Computed values

Formula; Symmetry; Case; Method; Remark; Result
Co2NiMn; I4/mmm; on the lattice of Co2NiAl; DFT (PBE); -; "mean NN distance 2.505 angstrom; mean distance d_avg of the 12 nearest atoms from the Mn site 2.529 angstrom"
magnesium phosphide; Pn-3m; on the lattice of Mg3As2; DFT (r2SCAN); -; "mean NN distance 2.666 angstrom; mean distance d_avg of the 6 nearest atoms from the P site 2.666 angstrom"
InAlAsBi; Pmm2; +1.2% shear strain between [010] and [001]; DFT (PBEsol); -; "mean NN distance 2.609 angstrom; minimum distance from Bi to its nearest neighbors 2.709 angstrom; maximum distance from Bi to its first-shell neighbors 2.845 angstrom"
zinc-blende cadmium sulphide; -; +3% shear strain between [001] and [110]; DFT (PBEsol); -; "mean NN distance 2.523 angstrom; minimum distance from S to its nearest neighbors 2.523 angstrom; maximum distance from S to its first-shell neighbors 2.531 angstrom"
ordered Ge0.5Si2.5N4; R-3m; -3% biaxial strain in the (0001) plane, other dimensions held; DFT (PBEsol); -; "mean NN distance 1.779 angstrom; minimum distance from N to its nearest neighbors 1.733 angstrom; maximum distance from N to its first-shell neighbors 1.919 angstrom"
Pb2Ru2N3F3; Fmm2; -; DFT (PBE); doubtful; "mean NN distance 2.107 angstrom; cell length a 7.557 angstrom; cell length b 13.15 angstrom; mean distance d_avg of the 2 nearest atoms from the Pb site 2.488 angstrom"
Ga6P2AsSb3; P3m1; +4.5% shear strain between [0001] and [11-20]; DFT (PBEsol); -; "mean NN distance 2.467 angstrom; minimum distance from Ga to its nearest neighbors 2.357 angstrom; maximum distance from Ga to its first-shell neighbors 2.655 angstrom"
ordered GaP0.5As0.5; Cm; +4.5% biaxial strain in the (001) plane, other dimensions held; DFT (PBE); -; "mean NN distance 2.469 angstrom; minimum distance from As to its nearest neighbors 2.523 angstrom; maximum distance from As to its first-shell neighbors 2.574 angstrom"
ordered Ga0.5Al0.5N; P3m1; +4.5% biaxial strain in the (0001) plane, other dimensions held; DFT (PBEsol); -; "mean NN distance 1.958 angstrom; minimum distance from Ga to its nearest neighbors 1.993 angstrom; maximum distance from Ga to its first-shell neighbors 1.999 angstrom"
ordered PtGe0.5Si0.5; Pmn21; +3.6% shear strain between [001] and [100]; DFT (PBEsol); -; "mean NN distance 2.461 angstrom; minimum distance from Pt to its nearest neighbors 2.424 angstrom; maximum distance from Pt to its first-shell neighbors 3.054 angstrom"
FeNbSe4; -; two-dimensional (2D) nanosheet; DFT (PBE); -; "mean NN distance 2.454 angstrom; thickness d from the bottommost to the topmost atom 3.381 angstrom; cell length a 3.419 angstrom; cell length b 5.638 angstrom; mean distance d_avg of the 6 nearest atoms from the Nb site 2.577 angstrom"
CaCu5-type NdPt5; -; +2% uniaxial strain along [0001], other dimensions held; DFT (PBE); -; "mean NN distance 2.791 angstrom; minimum distance from Nd to its nearest neighbors 3.126 angstrom; maximum distance from Nd to its first-shell neighbors 3.527 angstrom"
ordered HgSe0.25Te0.75; R-3m; on the lattice of Pb4SeTe3; DFT (PBE); -; "mean NN distance 3.182 angstrom; mean distance d_avg of the 6 nearest atoms from the Hg site 3.241 angstrom"
SrPd2As2; P4/nmm; on the lattice of SrAu2As2; DFT (PBEsol); -; "mean NN distance 2.780 angstrom; average distance from the Pd site to the atoms in its nearest-neighbour shell 2.619 angstrom"
MgI2; -; sheet, -1.6% uniaxial strain in its plane, at right angles to a shortest lattice vector; DFT (PBEsol); -; "mean NN distance 2.888 angstrom; thickness d from the bottommost to the topmost atom 3.354 angstrom; minimum distance from I to its nearest neighbors 2.888 angstrom; maximum distance from I to its first-shell neighbors 2.910 angstrom; in-plane strain perpendicular to the loading direction 0.454 %"
MnZnTi2O6; R3; +1.5% shear strain between [1-100] and [11-20]; DFT (PBE); -; "mean NN distance 1.927 angstrom; minimum distance from Ti to its nearest neighbors 1.886 angstrom; maximum distance from Ti to its first-shell neighbors 2.123 angstrom"
Hf3Au4; R-3; on the lattice of Th3Au4; DFT (r2SCAN); -; "mean NN distance 2.836 angstrom; mean distance d_avg of the 10 nearest atoms from the Hf site 3.262 angstrom"
CaHf2O5; Cmcm; +1.5% biaxial strain in the (001) plane, other dimensions held; DFT (r2SCAN); -; "mean NN distance 2.066 angstrom; minimum distance from Hf to its nearest neighbors 1.984 angstrom; maximum distance from Hf to its first-shell neighbors 2.312 angstrom"
RbBSe3; P21/c; +1.6% biaxial strain in the (100) plane, other dimensions held; DFT (r2SCAN); -; "mean NN distance 2.363 angstrom; minimum distance from Se to its nearest neighbors 2.051 angstrom; maximum distance from Se to its first-shell neighbors 2.091 angstrom"
ordered W0.5Mo0.5S0.25Se1.75; Pm; +4.5% biaxial strain in the (001) plane, other dimensions held; r2SCAN+D3(BJ); -; "mean NN distance 2.531 angstrom; minimum distance from S to its nearest neighbors 2.441 angstrom; maximum distance from S to its first-shell neighbors 2.454 angstrom"
hafnium ditelluride; -; two-dimensional (2D) nanosheet; DFT (PBE); -; "mean NN distance 2.898 angstrom; thickness d from the bottommost to the topmost atom 3.537 angstrom; cell length a 3.977 angstrom; mean distance d_avg of the 3 nearest atoms from the Te site 2.898 angstrom"
TaNbO5; P2/m; -1.5% biaxial strain in the (100) plane, other dimensions held; DFT (PBEsol); -; "mean NN distance 1.856 angstrom; minimum distance from Ta to its nearest neighbors 1.818 angstrom; maximum distance from Ta to its first-shell neighbors 2.053 angstrom"
FeCoB2; I-4m2; +1% uniaxial strain along [100], other dimensions held; DFT (PBEsol); -; "mean NN distance 1.946 angstrom; minimum distance from B to its nearest neighbors 1.796 angstrom; maximum distance from B to its first-shell neighbors 1.804 angstrom"
Nb4Zn3Al6Si3; Pmm2; +2% biaxial strain in the (010) plane, other dimensions held; DFT (PBEsol); -; "mean NN distance 2.648 angstrom; minimum distance from Zn to its nearest neighbors 2.652 angstrom; maximum distance from Zn to its first-shell neighbors 2.949 angstrom"
RuPtS4; Cmmm; on the lattice of RuSnS4; DFT (PBEsol); -; "mean NN distance 2.412 angstrom; mean distance d_avg of the 6 nearest atoms from the Pt site 2.460 angstrom"
Li3Al2Bi2; C2/m; -2.4% biaxial strain in the (100) plane, other dimensions held; DFT (PBEsol); -; "mean NN distance 2.775 angstrom; minimum distance from Bi to its nearest neighbors 2.748 angstrom; maximum distance from Bi to its first-shell neighbors 2.918 angstrom"
Ag4CuAl5; P-6m2; +3.38% shear strain between [11-20] and [0001]; DFT (PBEsol); -; "mean NN distance 2.669 angstrom; minimum distance from Ag to its nearest neighbors 2.729 angstrom; maximum distance from Ag to its first-shell neighbors 2.898 angstrom"
YLuAl2O6; I-42m; on the lattice of LaLuAl2O6; DFT (PBE); -; "mean NN distance 2.003 angstrom; mean distance d_avg of the 12 nearest atoms from the Y site 2.678 angstrom"
Al4TeSe2S; -; sheet, +4% uniaxial strain in its plane, at right angles to a shortest lattice vector, other dimensions held; DFT (PBEsol); -; "mean NN distance 2.452 angstrom; thickness d from the bottommost to the topmost atom 5.013 angstrom; minimum distance from Te to its nearest neighbors 2.630 angstrom; maximum distance from Te to its first-shell neighbors 2.663 angstrom"
WReS4; P-6m2; on the lattice of WReSe4; rev-vdW-DF2; -; "mean NN distance 2.426 angstrom; mean distance d_avg of the 3 nearest atoms from the S site 2.426 angstrom"
YNbN2Br2; -; two-dimensional (2D) nanosheet; DFT (PBEsol); -; "mean NN distance 2.303 angstrom; thickness d from the bottommost to the topmost atom 6.026 angstrom; cell length a 3.584 angstrom; cell length b 4.034 angstrom; mean distance d_avg of the 4 nearest atoms from the Y site 2.272 angstrom"
ordered CoGe0.25Si0.75; R3; -3% biaxial strain in the (10-10) plane, other dimensions held; DFT (PBEsol); -; "mean NN distance 2.268 angstrom; minimum distance from Ge to its nearest neighbors 2.289 angstrom; maximum distance from Ge to its first-shell neighbors 2.731 angstrom"